Simulation summary

Within r2SCAN, a neutral C vacancy (next to 2 Ti, 3 V and 1 Zr) in ZrTi2V3C6 (P-1) (24-site supercell, all Δμ = 0 relative to the elemental phases) is found to have a defect formation energy of 0.4 eV. An Ag dopant on a Mg site in MgNiIn5 (P4/mmm) (on 1 of 4 sublattice sites) was studied in r²SCAN+SOC, where its DOS within ~0.4 eV of E_F equals 0.411 states/eV per atom. A neutral Pd vacancy in PdAl3 (Pnma) (32-atom cell) was studied in PBEsol, where its DOS within ~0.4 eV of E_F equals 0.312 states/eV per atom. The (010) surface of Cs2K2OsO4 (C2/m) (6.4 Å film) was studied in r2SCAN, where its surface energy σ equals 0.4 J/m^2. A neutral Se-on-Mo antisite (next to 6 S) in WMo3S4Se4 (P-6m2) (36-site supercell, all Δμ = 0 relative to the elemental phases) was studied in TM (remark: doubtful: it includes the strain energy of another functional's geometry), where its defect formation energy equals 5.5 eV. Within PBEsol, the (110) surface of HfTa4Ir5 (P4/mmm) (6.1 Å thick) is found to have a work function of 4.6 eV. Within LDA, BaSbO3 (C2/m) is found to have a V/N of 15 Å³/atom. Within MACE-MPA-0 (machine-learned potential), the neutral C interstitial in NbO-type MoN (in the molybdenum-rich limit, using a cell of 24 atoms) is found to have a defect formation energy of -0.1 eV. The (110) surface of CsBaIrH6 (F-43m) (5.8 Å thick) was studied in r2SCAN, where its electron affinity (EA) equals 0.9 eV. Ga substituting for Sn (site 2 of 2) in NbMoSn2S8 (Pmm2) (1 in 4) was studied in optB88-vdW (remark: doubtful: it includes the strain energy of another functional's geometry), where its ΔE_sub equals 0.0 eV. Sc4C3 (I-43d) was studied in HSE06, where its theoretical widest band gap in the vicinity of the Fermi level equals 1.056 eV and its theoretical energy of the lowest unoccupied state relative to the highest occupied state equals 1.056 eV. The (11-20) surface of LaScO3 (P-6m2) (14.8 Å thick) was studied in mBEEF, where its E_vac − E_VBM equals 5.3 eV.